HgTe [P42/mnm, tetragonal], +1.5% biaxial strain in (001), no Poisson relaxation; r²SCAN+rVV10; energy difference ΔE with respect to the unstrained lattice: 3.846 meV per atom; mean biaxial stress (tension positive): 1.092 GPa
CoSb2-type IrN2, +0.75% [100] uniaxial strain; GAM; energy difference ΔE with respect to the unstrained lattice: 0.834 meV per atom; axial stress under uniaxial loading (tensile positive): 4.173 GPa
2-MnP4 [P-1], +1% biaxial strain in the (010) plane; r2SCAN; energy difference ΔE with respect to the unstrained lattice: 3.464 meV per atom; mean biaxial stress (tension positive): 3.740 GPa
Ga2AgZr [P4/mmm, tetragonal], (001) plane strained biaxially by +3%; PBEsol (remark: doubtful); energy difference ΔE with respect to the unstrained lattice: 15.09 meV per atom
low cristobalite (SiO2), +2% biaxial strain in (110), no Poisson relaxation; PET-MAD-S 1.6 (machine-learned potential); energy difference ΔE with respect to the unstrained lattice: 1.665 meV per atom; mean biaxial stress (tension positive): 0.859 GPa
alpha-B, (0001) plane strained biaxially by -1.2%; OFR2; energy difference ΔE with respect to the unstrained lattice: 3.974 meV per atom; mean biaxial stress (tension positive): -7.021 GPa
AlCuBaSi2 [I-4m2, tetragonal], -0.8% [001] uniaxial strain; SevenNet-l3i5 (machine-learned potential); energy difference ΔE with respect to the unstrained lattice: 0.237 meV per atom; axial stress under uniaxial loading (tensile positive): -0.467 GPa
alpha-GaAgO2 [R-3m, rhombohedral], -3% [1-100] uniaxial strain; PET-OMAD-S+D3(BJ) (machine-learned potential); energy difference ΔE with respect to the unstrained lattice: 7.198 meV per atom; axial stress under uniaxial loading (tensile positive): -6.578 GPa
delafossite InAgO2 [R-3m, rhombohedral], (11-20) plane strained biaxially by -1.6%; PBEsol+D3(BJ); energy difference ΔE with respect to the unstrained lattice: 6.090 meV per atom; mean biaxial stress (tension positive): -4.242 GPa
Sc3Te2Se [P-3m1, trigonal], -1.5% [0001] uniaxial strain; MACE-MPA-0 (machine-learned potential); energy difference ΔE with respect to the unstrained lattice: 0.891 meV per atom; axial stress under uniaxial loading (tensile positive): -0.790 GPa
CsRb2BiF6 [R3], +1% biaxial strain in the (0001) plane; GAM; energy difference ΔE with respect to the unstrained lattice: 0.517 meV per atom; mean biaxial stress (tension positive): 0.431 GPa
Al3GaN4 [R-3m, rhombohedral], (0001) plane strained biaxially by -1%; PET-MAD-S 1.6 (machine-learned potential); energy difference ΔE with respect to the unstrained lattice: 3.531 meV per atom; mean biaxial stress (tension positive): -6.792 GPa
4H-SiC, +3% biaxial strain in (10-10), no Poisson relaxation; r2SCAN; energy difference ΔE with respect to the unstrained lattice: 32.56 meV per atom; mean biaxial stress (tension positive): 15.91 GPa
Ga2SeS [R3m], -1% uniaxial strain along [1-100]; SevenNet-l3i5+D3(BJ) (machine-learned potential); energy difference ΔE with respect to the unstrained lattice: 0.527 meV per atom; axial stress under uniaxial loading (tensile positive): -0.737 GPa
SnCu3 [P63/mmc, hexagonal], (11-20) plane strained biaxially by -1.5%; PBEsol (remark: doubtful); energy difference ΔE with respect to the unstrained lattice: 2.929 meV per atom
Al4P2AsSb [Amm2], +1.5% biaxial strain in the (001) plane; rSCAN; energy difference ΔE with respect to the unstrained lattice: 3.726 meV per atom; mean biaxial stress (tension positive): 1.717 GPa
zinc blende ZnS [F-43m, cubic], (111) plane strained biaxially by -1%; PBEsol; energy difference ΔE with respect to the unstrained lattice: 2.175 meV per atom; mean biaxial stress (tension positive): -1.660 GPa
hexagonal Mn3Ge [P63/mmc, hexagonal], -0.75% [0001] uniaxial strain; MACE-MPA-0 (machine-learned potential); energy difference ΔE with respect to the unstrained lattice: 0.468 meV per atom; axial stress under uniaxial loading (tensile positive): -1.707 GPa
α-Bi2SeO5, (100) plane strained biaxially by +1.6%; PET-OMat-S+D3(BJ) (machine-learned potential); energy difference ΔE with respect to the unstrained lattice: 2.764 meV per atom; mean biaxial stress (tension positive): 1.620 GPa
YCuSnSe2S [Cc], -1.2% biaxial strain in the (100) plane; PBEsol; energy difference ΔE with respect to the unstrained lattice: 2.041 meV per atom; mean biaxial stress (tension positive): -1.248 GPa
half-Heusler PtHfGe [F-43m, cubic], +1.2% [001] uniaxial strain; r2SCAN; energy difference ΔE with respect to the unstrained lattice: 1.111 meV per atom; axial stress under uniaxial loading (tensile positive): 1.535 GPa
delafossite AlAgO2 [R-3m, rhombohedral], (10-10) plane strained biaxially by +0.8%; TM; energy difference ΔE with respect to the unstrained lattice: 1.710 meV per atom; mean biaxial stress (tension positive): 3.301 GPa
Sc2InAlN4 [R3m], +2.25% biaxial strain in the (0001) plane; PET-OMAD-S (machine-learned potential); energy difference ΔE with respect to the unstrained lattice: 14.87 meV per atom; mean biaxial stress (tension positive): 9.633 GPa
cotunnite HfO2, (001) plane strained biaxially by +2.4%; PBEsol; energy difference ΔE with respect to the unstrained lattice: 14.32 meV per atom; mean biaxial stress (tension positive): 9.285 GPa